formula & system & functional & remark & result \\
\hline
bare Cu(100) surface & ordered monolayer of the phosphonic acid C8H19O3P (R-PO(OH)2 → RPO3H* + ½ H2, R = octyl) & optB88-vdW on rev-vdW-DF2 geometries & this kind of calculation missed its lab check; at one density or more, a proton has passed between the heads, so the equation gives their average form & surface density that minimises the energy per adsorbed molecule (3.94, 4.51 and 5.26 compared) 4.51 molecules/nm² \\
bare monoclinic HfO2(-111) & ordered monolayer of the thiol C11H24OS (R-SH → RS* + H*, R = 11-hydroxyundecyl, H* on a surface anion) & rev-vdW-DF2 & this kind of calculation missed its lab check; at one density or more, protons moved, so the layer isn't quite the equation's product & molecular surface concentration (2.29 or 4.58, whichever has the lower energy per molecule) 2.29 molecules/nm² \\
bare Ru(0001) surface & ordered monolayer of the alcohol C8H18O (R-OH → RO* + ½ H2, R = octyl) & BEEF-vdW on rev-vdW-DF2 geometries & this kind of calculation missed its lab check & surface density that minimises the energy per adsorbed molecule (3.97, 4.54 and 5.29 compared) 3.97 molecules/nm² \\
bare W(110) surface & ordered monolayer of the phosphonic acid C12H24F3O3P (R-PO(OH)2 → RPO3H* + ½ H2, R = 12,12,12-trifluorododecyl) & r2SCAN+rVV10 on rev-vdW-DF2 geometries & this kind of calculation missed its lab check & surface density that minimises the energy per adsorbed molecule (3.54, 4.04 and 4.72 compared) 4.72 molecules/nm² \\
(001) face of bare monoclinic WO3 & ordered monolayer of the thiol C11H24S (R-SH → RS* + H*, R = undecyl, H* on a surface anion) & rev-vdW-DF2 & this kind of calculation missed its lab check; at one density or more, protons moved, so the layer isn't quite the equation's product & molecular surface concentration (1.84 or 3.69, whichever has the lower energy per molecule) 3.69 molecules/nm² \\
uncoated Cu2O(111) substrate & ordered monolayer of the thiol C7H8S (R-SH → RS* + H*, R = benzyl, H* on a surface anion) & optB88-vdW on rev-vdW-DF2 geometries & this kind of calculation missed its lab check; a non-stoichiometric surface may be more stable; at one density or more, the molecules pull a cation off the surface, and may etch it; at one density or more, includes a rearrangement of the surface & molecular surface concentration (3.23 or 4.84, whichever has the lower energy per molecule) 3.23 molecules/nm² \\
bare α-Al2O3(0001) & ordered monolayer of the carboxylic acid C13H23F3O2 (R-COOH → RCOO* + H*, R = 12,12,12-trifluorododecyl, H* on a surface anion) & BEEF-vdW on rev-vdW-DF2 geometries & this kind of calculation missed its lab check; at one density or more, includes a rearrangement of the surface; at one density or more, a surface atom has sunk, which raises the work function, and another form may be as low & surface density that minimises the energy per adsorbed molecule (2.56, 3.41 and 3.83 compared) 3.41 molecules/nm² \\
bare Mo(110) & ordered monolayer of the amine C18H39N (R-NH2 → RNH2*, R = octadecyl) & rev-vdW-DF2 & this kind of calculation missed its lab check & surface density that minimises the energy per adsorbed molecule (3.58, 4.09 and 4.77 compared) 3.58 molecules/nm² \\
bare Ta(110) surface & ordered monolayer of the thiol C6H6S (R-SH → RS* + ½ H2, R = phenyl) & r2SCAN+rVV10 on rev-vdW-DF2 geometries & this kind of calculation missed its lab check; at one density or more, a packing with broken molecules is lower, so the layer may not last & surface density that minimises the energy per adsorbed molecule (3.72, 4.35 and 5.21 compared) 3.72 molecules/nm² \\
α-quartz SiO2(0001) with 9.7 geminal silanols per nm² & ordered monolayer of the silanetriol C6H8O3Si (O-H* + R-Si(OH)3 → O-Si(OH)2R* + H2O, R = phenyl) & optB88-vdW on rev-vdW-DF2 geometries & this kind of calculation missed its lab check; the silanes aren't cross-linked; at one density or more, includes a rearrangement of the surface & molecular surface concentration (3.25 or 4.87, whichever has the lower energy per molecule) 4.87 molecules/nm² \\
bare Ag(111) surface & ordered monolayer of the thiol C11H24S (R-SH → RS* + ½ H2, R = undecyl) & r2SCAN+rVV10 on rev-vdW-DF2 geometries & this kind of calculation missed its lab check; without the metal adatoms that real thiolates bind & surface density that minimises the energy per adsorbed molecule (3.97, 4.63 and 5.56 compared) 3.97 molecules/nm² \\
bare (101) surface of anatase TiO2 & ordered monolayer of the thiol C10H5F17S (R-SH → RS* + H*, R = 1H,1H,2H,2H-perfluorodecyl, H* on a surface anion) & BEEF-vdW on rev-vdW-DF2 geometries & this kind of calculation missed its lab check; at one density or more, protons moved, so the layer isn't quite the equation's product & surface density that minimises the energy per adsorbed molecule (2.07, 2.58 and 3.45 compared) 2.58 molecules/nm² \\